amorphous Ga–Ge–Te–S (8 at.% Ga, 9 at.% Ge, 36.5 at.% Te and 46.5 at.% S) / HSE06 (remark: a learned potential made the glass) / calculated gap without tail states 1.643 eV